First-principles data

* hexagonal Al3LaPd2 in P6/mmm, In-for-Pd substitution, on 1 of 12 sublattice sites: OFR2 (remark: doubtful: it includes the strain energy of another functional's geometry) substitution energy E_sub 1.56 eV
* LiNbO3-type zinc metatitanate, Bi-for-Ti substitution, on 1 of 8 sublattice sites: HSE06 (remark: doubtful: it includes the strain energy of another functional's geometry) substitution energy E_sub 8.10 eV
* monoclinic Ir4Si4Ta3Zr in Pm, Nb-for-Ta substitution (next to 6 Ir, 5 Si and 4 Ta), on 1 of 6 sublattice sites: MACE-MPA-0 (machine-learned potential) substitution energy E_sub -0.16 eV
* orthorhombic chrome carbide in Cmcm, Cu-for-Cr substitution (site 1 of 2), on 1 of 18 sublattice sites: PET-OMat-S (machine-learned potential) substitution energy E_sub 2.20 eV
* triclinic CdS2Se4Zn5 in P1, In-for-Zn substitution (site 5 of 5), on 1 of 10 sublattice sites: PBEsol substitution energy E_sub 1.28 eV
* monoclinic ordered In0.5Al0.5P0.375As0.625 in Cm, Cd-for-In substitution (site 2 of 4), on 1 of 8 sublattice sites: MS-PBEl (remark: doubtful: it includes the strain energy of another functional's geometry) substitution energy E_sub 0.80 eV
* trigonal Pt3S8V in P-3m1, Bi-for-Pt substitution (site 1 of 2), on 1 of 9 sublattice sites: SOGGA (remark: doubtful: it includes the strain energy of another functional's geometry) substitution energy E_sub 1.56 eV
* BaV3O8 in R-3, Cl substituting for O (3-fold site), 1 in 24: HSE06 substitution energy E_sub 1.25 eV
* 6R-tantalum(IV) sulfide, Sb-for-S substitution (site 1 of 4), on 1 of 16 sublattice sites: PBEsol+D3(BJ) (remark: doubtful: the cells may differ in a second way, such as a distortion that only some of them made, so their differences needn't come from the stated change) substitution energy E_sub 1.95 eV
* triclinic Al2As6Ga3In in P1, Sn-for-As substitution (site 6 of 6), on 1 of 12 sublattice sites: WC (remark: doubtful: it includes the strain energy of another functional's geometry) substitution energy E_sub 1.93 eV
* rhombohedral ordered Cs0.2Rb0.8I in R-3m, Ba-for-Rb substitution (site 2 of 2), on 1 of 12 sublattice sites: r2SCAN substitution energy E_sub 0.93 eV
* rutile-type calcium chloride, Na-for-Ca substitution, on 1 of 8 sublattice sites: r2SCAN substitution energy E_sub 5.22 eV